Simulation summary

MgCd2Hg3S6 (Cm)
functional: mBJ
calculated largest spacing between adjacent energy levels near the Fermi level: 1.547 eV
calculated HOMO-LUMO gap: 1.547 eV

HfTiSiGeO8 (I-4m2)
functional: WC
average volume per atom: 11 Å³/atom

AuInSn2 (P-6m2)
functional: LAK
near-Fermi-level density of states (DOS, window half-width ≈ 0.4 eV): 0.420 states/eV per atom

NbMoB4 (Immm)
functional: rSCAN
remark: doubtful: it includes the strain energy of another functional's geometry
formation energy referenced to the P6/mmm phases of NbB2 and MoB2: 2.395 meV/atom

PbZnSSe(11-20) surface (P3m1), thickness t = 7.9 Å
functional: DFT (LDA)
remark: doubtful: the cells may differ in a second way, such as a distortion that only some of them made, so their differences needn't come from the stated change
conduction band minimum below the vacuum level: 4.1 eV

polar orthorhombic HfO2(100) surface (Pca21), thickness t = 13.2 Å
functional: DFT-PBE
surface energy γ: 1.1 J/m²

MgInAlO4 (R3m), neutral Al vacancy, 28-atom cell
functional: DFT-PBEsol
total spin magnetic moment of the cell: 3.001 Bohr magnetons
maximum site-projected spin moment: 0.467 Bohr magnetons

hexagonal Gd2O3, V_O× (6-fold site), 30-site supercell
functional: DFT-PBEsol
calculated largest spacing between adjacent energy levels near the Fermi level: 2.037 eV
calculated HOMO-LUMO gap: 0.493 eV
experiment: undoped Gd2O3 (bixbyite, Ia-3): band gap 5.3 eV

β-Sn3N4 (P63/m), Ga_Sn, substitution level 1/12
functional: DFT-PBEsol
remark: doubtful: the cell isn't fully relaxed
calculated largest spacing between adjacent energy levels near the Fermi level: 0.460 eV
calculated HOMO-LUMO gap: 0.000 eV
experiment: undoped Sn3N4 (γ, spinel, Fd-3m): band gap 1.6 eV (direct, approximate)

AlIn3P4 (P-43m), neutral In-on-Al antisite, 32-atom cell, from the pure elements
functional: DFT-PBEsol
defect formation enthalpy ΔH_f: 0.7 eV

Ti2ZrS6 (P-3m1), Zr_Ti×, 36 atoms per supercell, pure elements as reference
functional: optB88-vdW
remark: doubtful: it includes the strain energy of another functional's geometry
defect formation enthalpy ΔH_f: -0.7 eV

Al3PAs2 (C222), Al_As× (site 1 of 3), 24 atoms per supercell, pure elements as reference
functional: DFT (LDA)
remark: doubtful: it includes the strain energy of another functional's geometry
defect formation enthalpy ΔH_f: 3.4 eV

HfSnO4(100) surface (Cmmm), thickness t = 6.7 Å
functional: HSE06@PBE
ionization potential: 8.9 eV

In3GaP3As (R3m)
functional: DFT-PBEsol
cell length a: 4.115 angstrom
unit-cell parameter c: 40.47 angstrom

Ga3AlAs2PSb (Pm)
functional: PW91
E_f: -0.3 eV/atom

Be2ZnCdSe3Te (Pmm2)
functional: SevenNet-l3i5 (machine-learned potential)
E_f: -0.6 eV/atom

ZnSiN2(11-20) surface (P3m1), thickness t = 9.1 Å
functional: r²SCAN+rVV10
remark: doubtful: it includes the strain energy of another functional's geometry
surface energy γ: 1.4 J/m²

SnGeSi2O8 (P1)
functional: DFT-PBEsol
average bond length from Sn to its 4 closest atoms: 1.950 angstrom

MoSeTe, Br_Te (site 1 of 2) in a sheet, dopant: Br, 8.33%
functional: DFT-r2SCAN
remark: doubtful
work function Φ: 4.8 eV

In (I-43d), (001) surface, 9.0 Å film
functional: WC
remark: doubtful: it includes the strain energy of another functional's geometry
surface energy γ: 0.6 J/m²
experiment: In (I4/mmm): mean surface energy 0.63 J/m² (generally measured just below melting point)

In2Ga3P5 (Imm2)
functional: PET-OMAD-S (machine-learned potential)
bulk modulus K: 72 GPa

B1 CsI
functional: SevenNet-0+D3(BJ) (machine-learned potential)
E_f: -1.8 eV/atom
experiment: CsI (Pm-3m): formation enthalpy -337 kJ/mol (298 K)

InOCl (Pmmn), 2D sheet, 2-layer-thick film
functional: PBE+D3
remark: doubtful
reciprocal of the direction-averaged inverse hole effective mass: 1.293 m_0

L10 NiPt (P4/mmm), (110) surface, 7.6 Å film
functional: DFT (LDA)
near-Fermi-level density of states (DOS, window half-width ≈ 0.2 eV): 1.826 states/eV per atom
spin polarization near the Fermi level: -29.95 %
maximum site-projected spin moment: 0.569 Bohr magnetons

NaCl-type TlBr, V_Tl×, Br-rich environment, 32 atoms per supercell
functional: DFT (LDA)
remark: doubtful: it includes the strain energy of another functional's geometry
defect formation enthalpy ΔH_f: 0.1 eV

Ga3As2Sb(010) surface (Cc), thickness t = 3.6 Å
functional: DFT-PBEsol
ionization potential: 5.2 eV

In2GaAl3Sb2As4 (Cm)
functional: DFT (LDA)
calculated bandgap energy: 0.3 eV

CaPbF4(010) surface (P21/m), thickness t = 5.6 Å
functional: DFT-PBEsol
calculated bandgap energy: 4.6 eV

Zr4Si5Ge3 (Cm)
functional: PW91
calculated bandgap energy: 0.0 eV

LiGaO2 (P4/mmm), (110) surface, 4.2 Å film
functional: DFT-r2SCAN
ionization potential: 6.1 eV

Hg5Se2Te3(11-20) surface (R3m), thickness t = 9.2 Å
functional: PET-MAD-S 1.6 (machine-learned potential)
surface energy γ: 0.2 J/m²

Al2Ga2MgZnO8 (Imm2)
functional: DFT-PBEsol
S-wave velocity of the polycrystalline material: 4.267 km s⁻¹
Debye temperature derived from elastic moduli: 659.5 K